DFT results

formula; space group; case; functional; remark; result
wurtzite AlN; P63mc; interstitial N, charge +1, spin 1, about Cs symmetry, nucleus: N with 1 N at 1.27 Å and 2 Al at 1.90 to 1.92 Å, part of the defect and with the most spin, mean of 2 alike; HSE06; -; spin-up minus spin-down p occupation in the atom's PAW sphere 0.557 electrons
alpha-quartz SiO2; P3221; substitutional fluorine impurity at the oxygen site; r2SCAN with HSE06 band edges; "the host's gap may be too narrow; the carriers probably lie mostly on the host's atoms; this method missed its lab check"; "(+1/-1) level relative to the valence band maximum 5.24 eV; (+1/-1) level's depth below the conduction band minimum 2.55 eV"
excess Sb atom dissolved in fluorosilicate glass (SiOF) at 7% F; -; charge +3, mean over cells' lowest sites; r2SCAN; the glass is a bond-switching model; "QB(Sb) 2.14 e; total magnetic moment 0 μ_B"
V_O near the a-HfO2/a-In3GaZn2O8 interface; -; 4.3 Å into the amorphous HfO2 from interface 2, at a site bonded to 3 Hf; TASK; "one site in one model; one charge is only metastable; a lower structure may be missing; the same calculation in HSE06 missed its lab check"; (+2/0) charge transition level above the a-In3GaZn2O8 VBM 3.83 eV
5-layer stack of MoS2 in AbA BcB CaC AcA CaC stacking; -; sites lettered from the bottom, anions in capitals; rev-vdW-DF2 with spin-orbit coupling; not checked against measurements; "avg. ESP at layer 2 atoms minus avg. ESP at layer 1 atoms (bottom-up numbering) -52.8 mV; avg. ESP at layer 3 atoms minus avg. ESP at layer 2 atoms (bottom-up numbering) -63.2 mV; avg. ESP at layer 4 atoms minus avg. ESP at layer 3 atoms (bottom-up numbering) -1.7 mV; avg. ESP at layer 5 atoms minus avg. ESP at layer 4 atoms (bottom-up numbering) -8.7 mV"
two H trapped at one O vacancy in amorphous In–Ga–Zn–O with an In:Ga:Zn cation ratio of 4:2:3; -; -; DD-PBE0; "a learned potential made the glass; not checked against measurements"; "standard deviation of the ε(+2/0) transition level across defect sites 0.17 eV; σ[ε(+2/0)] over sites, any downhill hops included for each charge state 0.24 eV"
H_i defect in amorphous Ga-Zn oxide, cation ratio Ga:Zn = 5:1; -; charge -1, with H bonded to Ga at 1.54 Å, Ga at 1.81 Å, and 2.41 Å from the nearest O; r2SCAN; "a learned potential made the glass; this method's wavenumbers just missed their lab check"; "highest harmonic vibrational frequency of H 2118 1/cm; Bader charge of the hydrogen atom -0.43 e"
single Co adatom on Ru(0001) covered by one pseudomorphic Ni layer; -; -; PBEsol; "not checked against measurements; it's partly embedded in the top layer; the added element's arrangement is assumed"; "minimum activation energy for surface diffusion by hopping 0.374 eV; E_exch, barrier for swapping with a top-layer atom 0.422 eV"
Ni2Al3; P-3m1; randomly placed interstitial O atoms, 6.0 per 100 lattice sites, begun on the site that a DFT search chose, atoms at rest, averaged over directions; PBEsol + Kubo-Greenwood; "not checked against measurements; the interstitials may not be on their most stable site; another site could change it twofold or more; many interstitials left their starting site; not fully relaxed"; "ρ0 90.0 uOhm cm; residual electrical resistivity normalized by defect concentration 15 μΩ cm per % of sites"
HfN; Fm-3m; tantalum diffusion by exchange with a vacancy, on Hf's site, paired with a vacancy of Hf, rich limits set by the pure elements or spontaneous vacancies, ignoring other compounds; RPBE on r2SCAN geometries; "the same calculation in r2SCAN missed its lab check; diffusion in real samples may be far faster"; "activation energy of diffusion with equilibrium vacancies, Hf-rich 5.01 eV; activation energy of diffusion with equilibrium vacancies, N-rich 4.24 eV"
clean Mo(110) surface; -; "F atom (in C4F4; bonded to C; one of 2 alike) of reacted hexafluorobutadiene (split into C4F4 (on Mo) and 2 × F (on Mo)), coverage 0.89 per nm²"; PBEsol ΔSCF on r2SCAN+rVV10 geometries; "its lab check passed, but had no case like this; other products may be lower"; F 1s core-level binding energy relative to EF (calibrated against one experimental peak) 686.10 eV
gas-phase reaction TiH4 + NH3 → TiH3(NH2) + H2; -; -; transition-state theory on PBE0-D3(BJ); "not checked against measurements; the reactants first form a complex; the barrier from the reactants' complex may be much higher; at the collision or kT/h limit"; "log10 of the pseudo-first-order rate constant in s⁻¹ at 100 Pa of co-reactant and 200 °C 7.0; log10 of the pseudo-first-order rate constant in s⁻¹ at 100 Pa of co-reactant and 300 °C 7.0; log10 of the pseudo-first-order rate constant in s⁻¹ at 100 Pa of co-reactant and 400 °C 6.9"
the Σ43 (335)[1-10] symmetric tilt grain boundary in fcc Ag; -; -; PBEsol; "not checked against measurements; a lower structure may exist; may depend on the cell's size"; work of separation into two free surfaces 1.80 J m⁻²
zinc-blende GaSb; F-43m; interstitial Ni, with the pure elements as reservoirs; HSE06; "an unsure finite-size correction; a lower state may be missing; a hybrid suits this metal reservoir poorly; not checked against measurements"; "energy of defect formation with the Fermi level at the gap centre 1.19 eV; thermodynamically stable charge state at EF = E_VBM + Eg/2 0.00 e; defect formation energy at the valence band maximum (q = +1) 0.90 eV; defect formation energy at the valence band maximum (q = 0) 1.19 eV"
Mg adatom on a free-standing 1H-WSe2 monolayer with a V_Se2 column vacancy (top and bottom Se of the same column missing); -; where it lands; r2SCAN+rVV10; -; "QB(Mg) 1.54 e; Mg magnetic moment (Hirshfeld) 0.00 μ_B; total magnetic moment 0 μ_B; minimum Mg–W distance 2.76 Å"
SrTl2; P63/mmc; r2SCAN structure; LAK + Boltzmann transport with a constant mean free path; the same calculation in r2SCAN missed its lab check; "initial slope dρ_H/dB of the ordinary Hall resistivity for B ∥ a at 295 K (negative if electron-like) -42.7 ×10⁻¹⁰ m³/C; weak-field ordinary Hall constant at 295 K for a c-axis field (positive if hole-like) -7.06 ×10⁻¹⁰ m³/C; orientation-averaged normal Hall coefficient at 295 K (low field, negative for n-type conduction) -30.8 ×10⁻¹⁰ m³/C"